First-principles data

crystal & space group & functional & result \\
\hline
CsEu(CO3)2 & No. 15 & r2SCAN & local magnetic moment on Eu 6.05 Bohr magnetons \\
KBa2WO6 & No. 14 & r2SCAN & local magnetic moment on W -0.04 Bohr magnetons \\
ScMg3Ag & No. 62 & r2SCAN & local magnetic moment on Sc 0.26 Bohr magnetons \\
Ni4Rh4Cu & No. 139 & r2SCAN & local magnetic moment on Ni 0.93 Bohr magnetons; local magnetic moment on Rh 0.94 Bohr magnetons; local magnetic moment on Cu 0.09 Bohr magnetons \\
CaCu3Cr2Sb2O12 & No. 201 & r²SCAN+U & local magnetic moment on Cu -0.65 Bohr magnetons; local magnetic moment on Cr 2.41 Bohr magnetons; local magnetic moment on O -0.07 Bohr magnetons \\
Zr6MnTe2 & No. 189 & r2SCAN & local magnetic moment on Mn 2.75 Bohr magnetons \\
Ra2PdAmO6 & No. 225 & r2SCAN & local magnetic moment on Pd 0.17 Bohr magnetons; local magnetic moment on Am 4.48 Bohr magnetons; local magnetic moment on O -0.04 Bohr magnetons \\
MnNi6Ir2 & No. 2 & r2SCAN & local magnetic moment on Mn 3.46 Bohr magnetons; local magnetic moment on Ir 0.31 Bohr magnetons \\
Fe2Zn11 & I-43m & r2SCAN & local magnetic moment on Fe 2.21 Bohr magnetons \\
CrThSe3 & No. 62 & r2SCAN & local magnetic moment on Cr 3.46 Bohr magnetons; local magnetic moment on Th 0.08 Bohr magnetons \\
RuPt6Zn & No. 123 & r2SCAN & local magnetic moment on Ru 2.06 Bohr magnetons \\
Fe6OF11 & No. 38 & r²SCAN+U & local magnetic moment on O 0.27 Bohr magnetons \\
Rb2KAs2 & C2/c & r²SCAN+rVV10 & local magnetic moment on As 0.16 Bohr magnetons \\
La8FeSn2 & No. 12 & r2SCAN & local magnetic moment on Fe 1.57 Bohr magnetons \\
Cs3U2NpSe6 & No. 12 & r²SCAN+rVV10 & local magnetic moment on U 2.67 Bohr magnetons; local magnetic moment on Np 3.77 Bohr magnetons \\
CeUVO6 & No. 163 & r²SCAN+U & local magnetic moment on Ce 0.96 Bohr magnetons; local magnetic moment on U 0.11 Bohr magnetons; local magnetic moment on V 1.47 Bohr magnetons \\
CoNi5Rh2 & No. 55 & r2SCAN & local magnetic moment on Co 2.18 Bohr magnetons; local magnetic moment on Rh 0.89 Bohr magnetons \\
Cs2Cu3NiF10 & P-1 & r²SCAN+U & local magnetic moment on Ni -1.72 Bohr magnetons \\
ZrCo2Cu & No. 123 & r2SCAN & local magnetic moment on Zr -0.23 Bohr magnetons; local magnetic moment on Co 0.74 Bohr magnetons; local magnetic moment on Cu -0.04 Bohr magnetons \\
ordered Na0.5Li1.5RhO3 & No. 12 & r2SCAN & local magnetic moment on Rh 0.52 Bohr magnetons \\
Ag3UI2Cl6 & No. 12 & r²SCAN+U & local magnetic moment on U 1.16 Bohr magnetons \\
Ni2PaRuO8 & No. 65 & r²SCAN+U & local magnetic moment on Ni 1.63 Bohr magnetons; local magnetic moment on Ru -0.43 Bohr magnetons \\
CaWF5 & P21/c & r²SCAN+U & local magnetic moment on W 1.44 Bohr magnetons \\
Li2ScPuS4 & No. 10 & r2SCAN & local magnetic moment on Sc 0.04 Bohr magnetons; local magnetic moment on Pu 4.65 Bohr magnetons \\